Simulation summary

Task: estimate the r²SCAN result for the point defect C_{In} in InAlP2 in No. 115.
Answer: r_min(C–P), charge state q = +1 1.99 Å, off-center distance of the C dopant, charge state +1 0.01 Å, r_min(C–P), charge state q = 0 1.86 Å, off-center distance of the C dopant, charge state 0 0.59 Å, r_min(C–P), charge state q = -1 1.83 Å and off-center distance of the C dopant, charge state -1 0.84 Å

Task: estimate the HSE06 result for N on O's site next to Zn on Ga's site in beta-Ga2O3 in C2/m (charge +2, spin 1, on the Ga site with 4 O at a mean 1.84 Å and the O site with 3 Ga at a mean 1.91 Å, about C1 symmetry, nucleus: Zn with 3 O at 1.85 to 1.91 Å and 1 N at 2.20 Å, part of the defect, 2.2 Å from the atom with the most spin) (remark: the ground state is unsure; the isotropic part lacks core polarization).
Answer: a_iso(⁶⁷Zn) -6.01 MHz and ⁶⁷Zn dipolar hyperfine coupling T (A∥ = a_iso + 2T) 2.79 MHz

Task: estimate the HSE06 on r²SCAN geometries result for an O atom (bonded to 3 In at 2.07 to 2.14 Å) in amorphous indium zinc oxide with an atomic In:Zn ratio of 5:1 (defect-free quenched configuration #3) (remark: such values missed their lab check; a learned potential made the glass).
Answer: ¹⁷O quadrupole coupling constant (C_Q) 5.44 MHz

Task: estimate the rev-vdW-DF2 result for dissociation of adsorbed SiF2CH3 into adsorbed CH3 and SiF2 on the (110) surface of tetragonal MoSi2, Mo/Si-terminated (remark: this method missed its lab check).
Answer: intrinsic activation energy of the surface step, from the adsorbed reactant 0.93 eV

Q: What does r²SCAN give for an O atom (bonded to 2 In and 1 Ga at 1.91 to 2.13 Å) in amorphous In-Ga-Zn-O (In:Ga:Zn = 3:1:1) (defect-free quenched configuration #5) (remark: such values missed their lab check; a learned potential made the glass)?
A: The ¹⁷O quadrupole coupling constant (C_Q) is 5.59 MHz and the η (EFG) is 0.71.

Q: What does r²SCAN+rVV10 give for the reaction NH2(g) + H* → NH3(g) (abstraction by a radical) at a surface C atom on H-covered diamond (110) surface (A = 1.07 nm² per surface cell) (remark: this method missed its lab check on barriers)?
A: The energy barrier measured from the adsorbed state is 0.10 eV, the apparent activation energy (TS relative to the separated reactants) is -0.10 eV, the reverse activation energy from the adsorbed products is 0.76 eV and the energetic span δE, max(E_j − E_i) with state j after state i, desorption included is 0.24 eV.

Task: estimate the HSE06 (partly with r²SCAN force constants) + T-matrix and Boltzmann transport result for the point defect Cr_{i} in AlN (defect conc. 1E20/cm3, q = +3, 3 unpaired e⁻, directional avg., excl. free-carrier scattering) (remark: the same calculation in r2SCAN missed its lab check on dopants that give free carriers; the defect's scattering is probably a little low; leaves out scattering by the defect's spin or reorientation).
Answer: relative decrease in lattice thermal conductivity κ_L at 300 K 59 % and defect contribution to the thermal resistivity at 300 K 4.2 m K/kW

Q: What does LAK ΔSCF on r²SCAN geometries give for a metal with a share of the trapped electrons at interstitial H (charge -1; with two electrons trapped on metals) in amorphous In-Ga-Zn-O (In:Ga:Zn = 1:1:4) (remark: not checked against measurements; a learned potential made the glass; without the cell's charged background, about 0.2 eV higher per unit of positive charge; most sites may ionize in a larger cell; most sites include a lasting rearrangement of the glass; most sites are probably less stable than at charge +1)?
A: The Zn 2p core-level shift (CLS) averaged over 15 Zn sites and referenced to the mean Zn binding energy in the defect-free film is -0.09 eV, the lowest Zn 2p chemical shift from the mean zinc binding energy in the defect-free film (15 sites where the atom is zinc) is -0.72 eV and the XPS binding-energy shift of Zn 2p from the zinc average in the defect-free film (highest value among 15 sites where the probed atom is Zn) is 0.30 eV.

Q: What does r²SCAN+rVV10 give for the reaction S-S + HCl → S-Cl + H-S of one molecule with one S-S bond in vitreous GeS2 (one 2.05 Å S–S bond picked for a low transition state, attacked S bonded to 1 S and 1 Ge, leaving S bonded to 1 S and 1 Ge at 100° to the bond) (remark: a learned potential made the glass; the highest of 2 saddles; rough, as the saddle's unstable mode wasn't resolved; the attacked bond doesn't fully break)?
A: The ΔE_ZPE at the TS (vs. free gas + empty glass) is 0.07 eV.

Q: What does PBEsol ΔSCF on r²SCAN+rVV10 geometries give for a C atom (in C8H12Pt; bonded to 3 H and Pt; C-Pt 2.05 Å) of reacted Pt(MeCp)Me3 (split into C9H15Pt (on N and Si) and H (on N)) on β-Si3N4 (0001) surface without adsorbates (0.67 nm⁻² coverage) (remark: its lab check passed, but had no case like this; the surface is metastable, as it has a lower form; other products may be lower)?
A: The E_B(C 1s) (adsorbate-free surface E_vac = 0, calibrated to one experimental line) is 289.68 eV.

Q: What does r²SCAN+rVV10 give for the reaction Si-O + H2 → Si-H + H-O of one molecule with one Si-O bond in vitreous Hf2Si2O5N2 (at one representative 1.66 Å bond, attacked Si coordinated to 2 O and 2 N, leaving O coordinated to 1 Si and 2 Hf at 92° and 97° to that bond) (remark: a learned potential made the glass; other bonds change too; the highest of 2 saddles)?
A: The ΔE_ZPE at the TS (vs. free gas + empty glass) is 0.17 eV.

Q: What does PBEsol give for the band of the O-H stretch of OH bonded to Si and Zr (one mode per cell) at the reacting site before the step Zr-O-H* + Hf(NMe2)4 → Zr-O-Hf(NMe2)3* + HNMe2 (earlier: ZrCl4 binds at O-H and loses Cl as HCl, then H2O replaces the grafted group's Cl with OH, releasing HCl (three times)) on SiO2(101) (α-cristobalite, 4.9 single silanols/nm²) (in-plane cell area of 1.6 nm²)?
A: The mean bond distance of the stretching bonds is 0.982 Å.

Task: estimate the RPBE//rev-vdW-DF2 result for the splitting of Mo(CO)2* into Mo(CO)* and CO* on the Mo5Si3(110) surface with silicon as the outermost layer (remark: this method puts whole depositions too far uphill).
Answer: energy change of the surface reaction, each species adsorbed on its own 0.05 eV

Task: estimate the RPBE on rescaled r²SCAN geometries result for an isolated 1.83 nm thick (001) slab of ZrSi2 in No. 63 (thickness of 10 atomic planes).
Answer: density of states at the Fermi level 0.293 states/(eV atom)

Task: estimate the ωB97M-V/SMD//B3LYP-D4 result for the first transition state in the aqueous acid hydrolysis of the Ge-O bond of Ge(OH)3-OGe(OH)3 (a cluster model of GeO2) with H3O⁺ (6 further explicit waters, etchant at 1 mol/L, associative path; at this point: Ge-O forms).
Answer: Wiberg bond index of the Ge–O bond to the leaving group 0.74, IAO atomic charge at the Ge centre 1.76 e, IAO charge on the leaving O -0.93 e and Wiberg bond index of the forming Ge–O bond 0.15

Task: estimate the r²SCAN result for an O atom (bonded to 2 Ga and 1 Zn; 2.51 Å from the defect) at an O vacancy holding two H (charge 0; as two H on metals; the missing O was bonded to 1 In, 2 Ga and 1 Zn; nearest metals Ga at 2.0 Å, Ga at 2.2 Å, In at 2.3 Å, Zn at 2.8 Å and Ga at 3.4 Å) in amorphous In-Ga-Zn-O (In:Ga:Zn = 2:3:1) (remark: such values missed their lab check; a learned potential made the glass).
Answer: ¹⁷O quadrupole coupling constant (C_Q) 4.57 MHz and η (EFG) 0.34